Computed values

1. Zr4MnRh3 (space group P4/mmm), (110) surface, 6.8 Å film: DFT-HSE06 spin polarization around the Fermi energy -19.50 %, maximum site-projected spin moment 4.051 Bohr magnetons
2. NbMoGe4 (space group C2/m): DFT-PBEsol density of electronic states g(E) within roughly 0.2 eV on either side of the Fermi level 0.312 states/eV per atom, G$_{VRH}$ 130.6 GPa, VRH-averaged elastic modulus E 310.7 GPa, Poisson's ratio (Voigt–Reuss–Hill average) 0.190, longitudinal sound speed in the polycrystalline material 6.289 km/s, speed of sound (shear waves, polycrystal) 3.892 km/s
3. Al4CN2O (space group I-42m), P substituting for C, 1 in 5: TASK (remark: doubtful) net spin magnetic moment per cell 0.475 Bohr magnetons, maximum site-projected spin moment 0.007 Bohr magnetons
4. Ta$_{2}$RhC (space group #166), neutral Vac$_\text{C}$, 28-atom cell: DFT-r2SCAN mean outward relaxation of the nearest neighbours around the defect 0.001 angstrom, largest displacement of a host atom 0.035 angstrom